Calculated properties

Compound & Case & Functional & Niobium–nitrogen distance for the bond that the reaction cleaves [Å] & MBO of the Nb–N bond that breaks in the reaction & Hydrogen–oxygen distance for the bond that the reaction cleaves [Å] & MBO of the H–O bond that breaks in the reaction & d(Nb–O) for the bond formed by the reaction [Å] & Mayer bond order of the Nb–O bond formed in the reaction \\
\hline
product-side complex of the gas-phase protolysis Nb(N(CH$_{3}$)$_{2}$)5 + H$_{2}$O$_{2}$ = Nb(N(CH$_{3}$)$_{2}$)4(OOH) + HN(CH$_{3}$)$_{2}$ & spin-zero state & ωB97X-D3(BJ) & 3.92 & 0.02 & 2.93 & 0.00 & 1.97 & 1.21 \\